DFT results

Crystal  Space group  measured  Theory  Result
Sr2PtCuAs2  P-6m2, #187  -  r²SCAN  density 6.99 g/cc; energy above the convex hull of competing phases 5 meV atom⁻¹; cohesive energy per atom 4.20 eV per atom; density of states at the Fermi level 0.30 per eV per atom
silver cyanate  P2_1/m, #11  density = 4 g/cm³ (cyanate)  r2SCAN+rVV10  density 4.44 g/cc; energy above the convex hull of competing phases 241 meV atom⁻¹; cohesive energy per atom 4.92 eV per atom
ordered Ba0.5Sr0.5Cu  P6_3mc, #186  -  r²SCAN  density 4.38 g/cc; energy above the convex hull of competing phases 4 meV atom⁻¹; cohesive energy per atom 2.96 eV per atom; density of states at the Fermi level 0.43 per eV per atom
IrBeSi  F-43m  -  r²SCAN  density 9.16 g/cc; cohesive energy per atom 5.61 eV per atom; density of states at the Fermi level 0.372 per eV per atom